| Crystal | Space group | System | Theory | Remark | Result | experimental value |
|---|---|---|---|---|---|---|
| Ga₂AlPAs₂ | No. 156 | V_Ga⁰ (site 1 of 4), 48-atom simulation cell | DFT (r2SCAN) | - | maximum local spin moment 0.357 μ_B | - |
| Cr2MnZnF8 | C2/m | - | r²SCAN+rVV10 | not the ground state | maximum local spin moment 4.377 μ_B | - |
| MnFeNiGa | F-43m | Hg substituting for Ga, 1 in 8 | DFT (r2SCAN) | - | maximum local spin moment 3.511 μ_B | - |
| L10 CoPt | P4/mmm | As substituting for Co, 1 in 16 | r²SCAN+rVV10 | - | maximum local spin moment 2.211 μ_B | - |
| Ca₂CuF₈ (calcium copper fluoride) | No. 12 | (100) slab, 4.4 Å thick film | hybrid DFT (HSE06) | - | maximum local spin moment 0.617 μ_B | - |
| KOsF₆ (potassium osmium fluoride) | No. 148 | - | PBEsol+SOC | doubtful: the moment doesn't fit the electron count, so bands are partly filled on this k-mesh | maximum local spin moment 2.028 μ_B; maximum absolute m_orb over all atomic sites 0.145 μ_B | - |
| Ba₄Bi₂O (barium bismuth oxide) | No. 11 | V_Bi⁰ (8-fold site), 28-atom simulation cell | r²SCAN+D3(BJ) | doubtful: the result may have an error that comes from the set-up or the analysis | maximum local spin moment 0.024 μ_B | - |
| spinel MnO₂(001) | - | 6.0 Å thick film | vdW-DF2 | not the ground state | maximum local spin moment 2.672 μ_B | - |
| ScTiCo2 | Fm-3m | (110) surface, 6.4 Å film | DFT-PBEsol | - | maximum local spin moment 0.000 μ_B | - |
| KRbU₂O₆ (potassium rubidium uranium oxide) | No. 225 | - | LDA+U+SOC | - | maximum local spin moment 0.646 μ_B; maximum absolute m_orb over all atomic sites 1.157 μ_B | - |
| GdNiO3 | Pnma | - | HISS | - | maximum local spin moment 6.932 μ_B | - |
| Fr₃FeF₆ (francium iron fluoride) | No. 225 | (110) slab, 6.8 Å thick film | DFT (r2SCAN) | - | maximum local spin moment 4.136 μ_B | - |
| MnS | I-4m2 | - | r²SCAN+rVV10 | - | maximum local spin moment 4.241 μ_B | MnS (α, Fm-3m): ordered moment = 5 μB (for Mn, 4.2 K) |
| β-RbCrCl3 | C2/m | (100) surface, 6.0 Å film | SOGGA | not the ground state | maximum local spin moment 3.631 μ_B | - |
| KLiCrO4 | I-4 | Ta substituting for Cr, 1 in 4 | DFT (r2SCAN) | doubtful: the cell's symmetry or starting geometry may have kept it from a lower structure | maximum local spin moment 0.235 μ_B | - |
| Mn3Ir | Pm-3m | (111) surface, 6.2 Å film | rev-vdW-DF2 | doubtful: the cells may be in different spin or electronic states, so their differences needn't come from the stated change | maximum local spin moment 1.703 μ_B | - |